DFT results

Within r²SCAN, an O atom (bonded to 3 Ga; 3.95 Å from the defect) at interstitial H (charge -1; as a hydroxyl; nearest metals Ga at 2.5 Å, Ga at 2.6 Å, Ga at 2.6 Å, Ga at 2.7 Å and Ga at 3.0 Å) in a-Ga<sub>2</sub>O<sub>3</sub> (remark: not checked against measurements; a learned potential made the glass; metals trap two of the electrons, and in HSE06 such forms are almost never as stable as charge +1; without the cell's charged background, about 0.2 eV higher per unit of positive charge; with the core hole its sign may differ) is found to have an initial-state O 1s binding-energy shift (relative to its element's mean in the defect-free film) of 0.06 eV and an initial-state O 1s binding-energy shift (relative to the same atom without the defect) of 0.03 eV. An O atom (bonded to 2 In and 2 Zn; 3.79 Å from the defect) at interstitial H (charge +1; as a hydroxyl; nearest metals In at 2.5 Å, Zn at 2.5 Å, Zn at 2.5 Å, Ga at 2.9 Å and In at 3.2 Å) in a-In–Ga–Zn–O with cation ratio In:Ga:Zn = 1:1:2 was studied in r²SCAN (remark: not checked against measurements; a learned potential made the glass; without the cell's charged background, about 0.2 eV higher per unit of positive charge; with the core hole its sign may differ), where its initial-state O 1s binding-energy shift (relative to its element's mean in the defect-free film) equals -0.06 eV and its initial-state O 1s binding-energy shift (relative to the same atom without the defect) equals 0.14 eV. Within r²SCAN, an O atom (of a hydroxyl; neighbours Ga at 1.97 Å (which has 5 O), In at 2.15 Å (6 O); H at 0.975 Å; 0.98 Å from the defect) at interstitial H (charge -1; as a hydroxyl; nearest metals Zn at 2.2 Å, Zn at 2.3 Å, Ga at 2.4 Å, In at 2.7 Å and In at 3.0 Å) in a-InGaZnO<sub>4</sub> (remark: not checked against measurements; a learned potential made the glass; it may ionize in a larger cell; metals trap two of the electrons, and in HSE06 such forms are almost never as stable as charge +1; includes a lasting rearrangement of the glass; without the cell's charged background, about 0.2 eV higher per unit of positive charge; with the core hole its sign may differ) is found to have an initial-state O 1s binding-energy shift (relative to its element's mean in the defect-free film) of 0.87 eV and an initial-state O 1s binding-energy shift (relative to the same atom without the defect) of 0.30 eV. Within r²SCAN, an O atom (bonded to 3 In; 3.81 Å from the defect) at interstitial H (charge +1; as a hydroxyl; nearest metals In at 2.5 Å, In at 2.6 Å, In at 2.7 Å, In at 2.9 Å and In at 3.0 Å) in amorphous In-Zn oxide (In:Zn = 5:1) (remark: not checked against measurements; a learned potential made the glass; without the cell's charged background, about 0.2 eV higher per unit of positive charge; with the core hole its sign may differ) is found to have an initial-state O 1s binding-energy shift (relative to its element's mean in the defect-free film) of 0.05 eV and an initial-state O 1s binding-energy shift (relative to the same atom without the defect) of 0.16 eV. Within r²SCAN, an O atom (bonded to 1 Ga and 3 Zn; 2.79 Å from the defect) at interstitial H (charge -1; as H on metal; nearest metals Zn at 1.7 Å, Ga at 1.9 Å, Zn at 2.6 Å, Ga at 2.9 Å and In at 3.0 Å) in amorphous In-Ga-Zn oxide (In:Ga:Zn = 1:2:1) (remark: not checked against measurements; a learned potential made the glass; usually not the lowest form at this charge; includes a lasting rearrangement of the glass; without the cell's charged background, about 0.2 eV higher per unit of positive charge; with the core hole its sign may differ) is found to have an initial-state O 1s binding-energy shift (relative to its element's mean in the defect-free film) of -0.26 eV and an initial-state O 1s binding-energy shift (relative to the same atom without the defect) of 0.14 eV. An O atom (bonded to 3 In and 1 Ga; 3.86 Å from the defect) at an O vacancy holding two H (charge +2; as one H on metal and a hydroxyl; the missing O was bonded to 3 In; nearest metals In at 1.8 Å, In at 2.5 Å, In at 2.7 Å, Zn at 3.3 Å and In at 3.5 Å) in a-In–Ga–Zn–O with cation ratio In:Ga:Zn = 3:1:1 was studied in r²SCAN (remark: not checked against measurements; a learned potential made the glass; without the cell's charged background, about 0.2 eV higher per unit of positive charge; with the core hole its sign may differ), where its initial-state O 1s binding-energy shift (relative to its element's mean in the defect-free film) equals 0.30 eV and its initial-state O 1s binding-energy shift (relative to the same atom without the defect) equals -0.04 eV. Within r²SCAN, an O atom (bonded to 1 In and 3 Zn; to 2 In and 3 Zn without the defect; 2.41 Å from the defect) at an O vacancy (charge +2; the missing O was bonded to 2 In and 2 Zn; nearest metals Zn at 2.1 Å, In at 2.3 Å, In at 2.5 Å, Zn at 3.0 Å and Zn at 3.1 Å) in amorphous InZnO_x (In/Zn = 1/1) (remark: not checked against measurements; a learned potential made the glass; without the cell's charged background, about 0.2 eV higher per unit of positive charge; with the core hole its sign may differ) is found to have an initial-state O 1s binding-energy shift (relative to its element's mean in the defect-free film) of 0.40 eV and an initial-state O 1s binding-energy shift (relative to the same atom without the defect) of 0.35 eV. Within r²SCAN, an O atom (bonded to 1 In and 2 Ga; 3.22 Å from the defect) (the lower in shift of 2 such) at an O vacancy holding one H (charge +1; as H on metal; the missing O was bonded to 1 In and 2 Ga; nearest metals Ga at 1.9 Å, Ga at 2.0 Å, In at 2.3 Å, In at 3.3 Å and Ga at 3.5 Å) in amorphous InGaO_x (In/Ga = 1/2) (remark: not checked against measurements; a learned potential made the glass; without the cell's charged background, about 0.2 eV higher per unit of positive charge; with the core hole its sign may differ) is found to have an initial-state O 1s binding-energy shift (relative to its element's mean in the defect-free film) of -0.46 eV and an initial-state O 1s binding-energy shift (relative to the same atom without the defect) of 0.07 eV.